Simulation summary

When a Cu dopant on a Zn site complexed with a Na dopant on a Zn site in zinc monoxide (charge -1, spin 1/2, about Cs symmetry, nucleus: O with 4 Zn at 1.97 to 1.99 Å, 4.92 Å from the atom with the most spin, mean of 2 alike) is calculated with r2SCAN on HSE06 geometries (remark: in a test radical the isotropic part was over 25% off the all-electron value), the ¹⁷O Fermi contact term is -1.80 MHz and the ¹⁷O dipolar hyperfine coupling T (A∥ = a_iso + 2T) is -0.73 MHz.
When a V_N+H defect near the interface of a pseudomorphic Al0.25Ga0.75N film on GaN(0001) (1.0 Å into the Al0.25Ga0.75N from interface 1, the Ga face, (0001), of GaN against Al0.25Ga0.75N) is calculated with hybrid DFT (HSE06) (remark: one site in one model; one charge is only metastable; the passivant doesn't stay bonded at the defect; its depth differs with its charge; this method missed its lab check), the +4/+2 CTL relative to the GaN VBM is -0.20 eV and the +3/+2 CTL relative to the GaN VBM is -1.04 eV.
When the etch step *TiF + HF(g) → *TiF-F + H (on 1 O) (HF splitting its H-F bond; once the site has reacted with 1 HF) on TiO2 (rutile, P4₂/mnm, clean (110) surface) (1.15 nm² surface cell) is calculated with HSE06-D3(BJ)//r2SCAN+rVV10 (remark: not checked against measurements; a higher saddle may lie on the way; sensitive to the slab's thickness), the intrinsic activation energy (relative to the adsorbed reactant) is 0.92 eV, the energy of the transition state relative to the isolated reactants is 0.11 eV and the transition-state energy relative to the final state, ETS − EFS is 0.29 eV.
When an O atom (bonded to 4 In; 2.81 Å from the defect) at an O vacancy (charge +2; the missing O was bonded to 4 In; nearest metals In at 2.1 Å, In at 2.1 Å, In at 2.6 Å, In at 3.0 Å and In at 3.5 Å) in a-In2O3 is calculated with DFT (r2SCAN) (remark: not checked against measurements; a learned potential made the glass; without the cell's charged background, about 0.2 eV higher per unit of positive charge; with the core hole its sign may differ), the O 1s binding energy shift in the initial-state approximation, relative to the O mean in the pristine film is 0.50 eV and the initial-state O 1s core-level binding energy shift relative to the same atom in the defect-free structure is 0.22 eV.
When vacancy-mediated migration of In in tetragonal dititanium nitride in P42/mnm (on the Ti sublattice, in a pair with one Ti vacancy) is calculated with DFT (r2SCAN) (remark: not checked against measurements; activation energies built on it missed their lab check), the activation energy for migration in the [001] direction is 2.43 eV, the upper bound on the 3D migration barrier is 3.03 eV and the energy of the highest solute–vacancy exchange transition state above the lowest-energy solute–vacancy pair is 0.78 eV.
We ran RPBE on GB diffusion of Mg in the Σ5 (310)[001] symmetric tilt GB of fcc Cu (remark: the same calculation in r2SCAN missed its lab check) and found that its [1-30] diffusion activation energy, migration plus any defect formation is 1.52 eV.
When a MoS2 multilayer of 6 layers stacked AbA/CaC/BcB/CaC/AbA/BcB from the bottom up (stacking listed bottom to top, anions in uppercase) is calculated with rev-vdW-DF2 with spin-orbit coupling (remark: not checked against measurements), the proportion of the conduction-band-edge state localised in layer 5 from the bottom is 8 % and the proportion of the conduction-band-edge state localised in layer 6 from the bottom is 1 %.
When the reaction GeH2* → Ge* + H2(g) (elimination from an adsorbed fragment; the group's H leaves with one of its own H atoms) bridging the two atoms of one dimer (Ge and Ge) on otherwise H-terminated Ge(001)-(2×1) (2.56 nm² surface cell) is calculated with RPBE//r2SCAN+rVV10 (remark: not checked against measurements; the surface rearranged as it relaxed), the activation energy is 0.97 eV and the reverse barrier from the adsorbed products is 0.67 eV.
When W occupying Al sites at the coincidence-lattice interface of Al3Sc(111) against N-terminated TaN(0001) (WC structure) (solute on the most open Al site, one per 0.87 nm², 1:4 cell match, 0° rotation, TaN strain -1.6% and -1.6%) is calculated with DFT (r2SCAN) (remark: not checked against measurements; an idealized interface, with no sites tried inside the TaN; a lower, rearranged form isn't counted), the E_seg relative to a substitutional site in bulk Al3Sc (negative if bound) is -0.22 eV.
We ran ωB97M-V/SMD//B3LYP-D4 on the second transition state in the aqueous oxidation of the Si-C bond of Si(OSiH3)(OH)2-CH3 (a cluster model of a low-k organosilicate) by H2O2 with F⁻ (3 further explicit waters, etchant at 1 mol/L, its parts already together, multistep oxidation; at this point: C-O forms, Si-C breaks, O-O breaks and 2 H transfers) and found that its Wiberg bond index (WBI) for the Si-C bond to the departing group is 0.55, its IAO-derived charge of the silicon center is 1.79 e and its IAO-derived partial atomic charge on the C being displaced is -0.82 e.
When an O atom (bonded to 2 In and 2 Zn; 2.82 Å from the defect) at an O vacancy holding two H (charge +2; as one H on metal and a hydroxyl; the missing O was bonded to 4 In; nearest metals In at 2.2 Å, In at 2.2 Å, In at 2.5 Å, Zn at 3.0 Å and In at 3.1 Å) in amorphous In-Ga-Zn oxide (In:Ga:Zn = 2:1:3) is calculated with DFT (r2SCAN) (remark: such values missed their lab check; a learned potential made the glass; includes a lasting rearrangement of the glass), the C_Q (e²qQ/h) of ¹⁷O is 2.72 MHz and the EFG asymmetry parameter η is 0.45.
We ran r2SCAN+rVV10 on O-covered buckled-dimer Si0.5Ge0.5(100)-p(2×2) (19.6 O per nm², starting from the bare surface) (1.23 nm² surface cell) (remark: a rebuilt layer, which a real surface needn't reach; one random arrangement of the alloy; this method missed its lab check on level shifts) and found that its VBM of the upper half of the slab vs. vacuum is -5.06 eV and its conduction band edge of the slab's upper half on the absolute (vacuum) scale is -4.45 eV.
We ran PBEsol ΔSCF on r2SCAN+rVV10 geometries on a C atom (bonded to 2 H, N and C) of intact adsorbed EtNH2 on amorphous Al2O3 with 7.2 OH per nm² (coverage 0.90 per nm²) (remark: one small patch, and a learned potential made the glass; the surface is metastable, as it has a lower form) and found that its C 1s core-level binding energy (CLBE, from the surface's pre-adsorption vacuum level, aligned to one measured peak) is 291.65 eV.
When an O atom (bonded to 1 Ga and 3 Zn at 1.87 to 2.03 Å) in a-In–Ga–Zn–O with cation ratio In:Ga:Zn = 1:3:6 (quenched structure 8, no defects) is calculated with r2SCAN with semicore states (remark: such values missed their lab check; a learned potential made the glass), the C_Q (e²qQ/h) of ¹⁷O is -2.12 MHz.
When the reaction SiH3* → SiH2* + H* (decomposition of an adsorbed fragment; the group's H moves to a surface Ga atom that is two bonds from its site, and its Si atom bonds to a surface Sb atom that is bonded to its site) at two bonded surface atoms (Ga-SiH3 and Sb-H) on otherwise uncovered (110) surface of GaSb (1.58 nm² surface cell) is calculated with transition-state theory on r2SCAN+rVV10 (remark: this method missed its lab check on barriers), the log10 of the rate coefficient for crossing the barrier, in s⁻¹, at 400 °C is 2.5, the log10 of the rate coefficient for crossing the barrier, in s⁻¹, at 550 °C is 4.2 and the log10 of the rate coefficient for crossing the barrier, in s⁻¹, at 700 °C is 5.5.
When the second intermediate formed when HF2⁻ with NH4⁺ cleaves the W–O bond of the WO3 cluster model WO2(OH)–OWO2OH in water (3 further explicit waters, etchant at 1 mol/L, its parts already together, a path on which the metal first binds the new group; at this point: with the bond whole and a new group other than water on the metal) is calculated with ωB97M-V/SMD//B3LYP-D4, the Wiberg bond index (WBI) for the W-O bond to the departing group is 0.81.